First-principles data

r2SCAN on HSE06 geometries predicts that the vacancy–manganese complex (VGa–MnGa) in wurtzite GaN (#186) (charge 0, spin 5/2, about Cs symmetry, nucleus: N with 1 Mn at 1.72 Å and 2 Ga at 1.95 Å, 1.72 Å from the atom with the most spin) (remark: may be spin-contaminated) has an e²Qq/h (¹⁴N) of -0.84 MHz and a local spin population from Voronoi analysis of -0.193 electrons.
r2SCAN on HSE06 geometries gives C on B's site next to O on N's site in BN (F-43m) (charge +1, spin 1/2, about C3v symmetry, nucleus: N with 1 C at 1.44 Å and 3 B at 1.58 to 1.60 Å, 1.44 Å from the atom with the most spin, mean of 3 alike) an e²Qq/h (¹⁴N) of 2.53 MHz and a local spin population from Voronoi analysis of 0.014 electrons.
r2SCAN on HSE06 geometries predicts that the titanium–nitrogen complex (TiHf–NO) in baddeleyite-type HfO2 (charge +2, spin 1/2, on the O site with 3 Hf at a mean 2.08 Å, about C1 symmetry, nucleus: N with 1 O at 1.37 Å, 1 Ti at 2.01 Å and 1 Hf at 2.34 Å, part of the defect and with the most spin) has an e²Qq/h (¹⁴N) of -5.84 MHz and a local spin population from Voronoi analysis of 0.774 electrons.
r2SCAN on HSE06 geometries predicts that a manganese-on-silicon substitution (MnSi) in sinoite (Si2N2O) (charge 0, spin 3/2, about C1 symmetry, nucleus: N with 2 Si at 1.71 to 1.72 Å and 1 Mn at 1.82 Å, 1.82 Å from the atom with the most spin) has an e²Qq/h (¹⁴N) of -2.39 MHz and a local spin population from Voronoi analysis of 0.034 electrons.
r2SCAN on HSE06 geometries gives the hafnium–carbon complex (HfSi–CSi) in beta-Si3N4 (charge +1, spin 1/2, about C1 symmetry, nucleus: N with 2 Si at 1.70 to 1.71 Å and 1 Hf at 1.99 Å, 2.67 Å from the atom with the most spin) (remark: the sign means little, as η is near 1) an e²Qq/h (¹⁴N) of 1.04 MHz.
r2SCAN on HSE06 geometries predicts that a technetium-on-aluminum substitution (TcAl) in 2H-AlN (charge +2, spin 1, about C3v symmetry, nucleus: N with 1 Tc at 1.89 Å and 3 Al at 1.95 to 1.97 Å, 1.89 Å from the atom with the most spin, mean of 3 alike) has an e²Qq/h (¹⁴N) of 1.29 MHz and a local spin population from Voronoi analysis of 0.092 electrons.